Calculated properties

formula & space group & system & theory & remark & magnetic moment [μB per atom] \\
\hline
NbCrCa$_2$O$_6$ & P2$_1$/c & (010) face, 11.0 Å thick & DFT-PBEsol & not the ground state & 0.30 \\
SnTi$_2$In$_3$O$_6$ & C2/m & - & DFT (r2SCAN) & - & 0.12 \\
RhMnHf$_2$ & - & thin film exposing the (110) face, approximately 9 Å thick, with Fe on the outermost Mn sites & hybrid DFT (HSE06) & - & 0.17 \\
Zn$_8$V & I4/mmm & - & HISS & - & 0.24 \\
Cu$_2$Ge$_3$O$_8$ & C2/m & (110) face, 9.7 Å thick & DFT (r2SCAN) & not the ground state; doubtful: two programs disagree under PBEsol & 0.15 \\
TmTl & - & (110) film, about 11 Å thick, with Hg for the outermost Tl & DFT-PBEsol & - & 0.60 \\
CoRuMnSi & F$\bar{4}$3m & (110) face, 8.1 Å thick & DFT-PBEsol & - & 0.93 \\
Co3Si & Pmmn & (100) surface, 5.9 Å film & HSEsol & - & 1.34 \\